Formula, Space group, Case, Method, Result, measured
bismuthinite (Bi2S3), "Pnma, #62", -, r2SCAN+D3(BJ), wavenumber of the lowest-lying optical phonon at the Brillouin zone centre (negative if imaginary) 18.73 cm⁻¹, -
silver magnesium gallium oxide AgMg2GaO4, "I-42m, #121", +1.12% [001]/[100] shear strain, DFT-PBEsol, wavenumber of the lowest-lying optical phonon at the Brillouin zone centre (negative if imaginary) 81.25 cm⁻¹, -
K2NaOBr, "P4/mmm, #123", -, GAM, wavenumber of the lowest-lying optical phonon at the Brillouin zone centre (negative if imaginary) -63.94 cm⁻¹, -
half-Heusler TiPtGe, "F-43m, #216", under an applied pressure of 6 GPa, DFT-PBEsol, "wavenumber of the lowest-lying optical phonon at the Brillouin zone centre (negative if imaginary) 212.1 cm⁻¹; lattice thermal conductivity at 300 K, averaged over x, y and z 34.29 W m-1 K-1; κ_l,avg (300 K, no isotope scattering) 35.32 W m-1 K-1", -
LaHBrI, "R3m, #160", under an applied pressure of 1.5 GPa, SevenNet-l3i5+D3(BJ) (machine-learned potential), wavenumber of the lowest-lying optical phonon at the Brillouin zone centre (negative if imaginary) 74.10 cm⁻¹, -
Li2MgHgF6, R3, -, DFT-r2SCAN, wavenumber of the lowest-lying optical phonon at the Brillouin zone centre (negative if imaginary) 99.43 cm⁻¹; average high-frequency dielectric constant 2.395; directionally averaged long-wavelength refractive index 1.548; birefringence (n_e − n_o) -0.017, -
CO2, I-4m2, -, r2SCAN+D3(BJ), wavenumber of the lowest-lying optical phonon at the Brillouin zone centre (negative if imaginary) 193.1 cm⁻¹; average high-frequency dielectric constant 2.965; directionally averaged long-wavelength refractive index 1.722; birefringence (n_e − n_o) -0.003, "CO2 (cubic): refractive index 1.4 (at 589 nm, solid CO2)"
ordered Hg0.5Zn0.5S, "Pmn21, #31", -, Stillinger-Weber (force field), wavenumber of the lowest-lying optical phonon at the Brillouin zone centre (negative if imaginary) 58.71 cm⁻¹, -